{"formula": "interstitial O at the (112)[1-10] symmetric tilt grain boundary in θ-CuAl2", "case": "most stable interstitial site, one solute atom per 0.83 nm²", "xc": "r²SCAN", "remark": "not checked against measurements", "ΔE_seg (bulk interstitial reference in CuAl₂, negative = segregation favored) [eV]": -0.20}